Calculated properties

Q: What does r²SCAN+rVV10 give for monoclinic AcSCl (P2$_{1}$/c, no. 14)?
A: The electric field gradient V$_{zz}$ at Ac is 8.55 ×10²¹ V/m², the electric field gradient asymmetry η at the actinium nucleus is 0.48, the electric field gradient V$_{zz}$ at S is 0.47 ×10²¹ V/m², the electric field gradient asymmetry η at the sulfur nucleus is 0.86, the size of the S NMR quadrupolar coupling C$_{Q}$ is 0.791 MHz and the highest-frequency S NQR line is 0.441 MHz.

Q: What does DFT-r2SCAN give for tetragonal YRhIrB$_{2}$ (yttrium rhodium iridium boride) (I-4m2, no. 119)?
A: The electric field gradient V$_{zz}$ at Y is -9.65 ×10²¹ V/m², the electric field gradient asymmetry η at the yttrium nucleus is 0.00, the electric field gradient V$_{zz}$ at Rh is 7.76 ×10²¹ V/m², the electric field gradient asymmetry η at the rhodium nucleus is 0.00, the electric field gradient V$_{zz}$ at B is 0.90 ×10²¹ V/m² and the electric field gradient asymmetry η at the boron nucleus is 0.35.